{"formula": "Sr2AuN (strontium gold nitride)", "sg": "R-3m", "xc": "r²SCAN+SOC", "remark": "doubtful: it includes the strain energy of another functional's geometry", "formation energy per atom [eV/atom]": -0.72}
{"formula": "Ge2O3", "sg": "R-3", "case": "sheet, 1 layer", "xc": "mBEEF", "remark": "doubtful: it includes the strain energy of another functional's geometry", "formation energy per atom [eV/atom]": -1.62}
{"formula": "Sc2Ru3In", "sg": "Cmmm", "xc": "DFT (PBEsol)", "formation energy per atom [eV/atom]": -0.35}
{"formula": "Ta6FeAl2 intermetallic", "sg": "P-62m", "xc": "AM05", "remark": "doubtful: it includes the strain energy of another functional's geometry", "formation energy per atom [eV/atom]": -0.16}
{"formula": "ZnMoF6", "sg": "C2/m", "xc": "DFT-LDA", "remark": "doubtful: it includes the strain energy of another functional's geometry", "formation energy per atom [eV/atom]": -2.49}
{"formula": "NbSn2S6 (niobium tin sulfide)", "sg": "C2/m", "case": "2D form, 1 ML", "xc": "SOGGA", "remark": "doubtful: it includes the strain energy of another functional's geometry", "formation energy per atom [eV/atom]": -0.58}
{"formula": "CdHgZn2Se4 (cadmium mercury zinc selenide)", "sg": "Pm", "xc": "PET-MAD-S 1.6 (machine-learned potential)", "formation energy per atom [eV/atom]": -0.66}
{"formula": "Cs2MgSi", "sg": "Cmcm", "xc": "SCAN", "remark": "doubtful: it includes the strain energy of another functional's geometry", "formation energy per atom [eV/atom]": 0.00}
{"formula": "Mg2Ir2Si (magnesium iridium silicide)", "sg": "P4/mbm", "xc": "rev-vdW-DF2", "remark": "doubtful: it includes the strain energy of another functional's geometry", "formation energy per atom [eV/atom]": -0.48}
{"formula": "Rh12Sb3V", "sg": "Im-3m", "xc": "r2SCAN meta-GGA", "formation energy per atom [eV/atom]": -0.31}
{"formula": "CMn6N2", "sg": "P-31m", "xc": "r2SCAN meta-GGA", "remark": "doubtful", "formation energy per atom [eV/atom]": -0.28}
{"formula": "C8Nb2Si3W3", "sg": "P3m1", "xc": "HSE06 hybrid DFT", "formation energy per atom [eV/atom]": 0.30}